DFT results

Formula, Space group, Theory, Remark, Result
SnIn5Mg2Ni4, P-42m, HSE06, -, computed band gap 0.00 eV
CdCsAs, C2/m, GGA-PBEsol, -, bulk modulus 16 GPa
omega-Ta, P6/mmm, BLYP, without LO-TO splitting, highest zone-center phonon 134 cm⁻¹
In5NAs4, Imm2, AM05, -, computed band gap 0.00 eV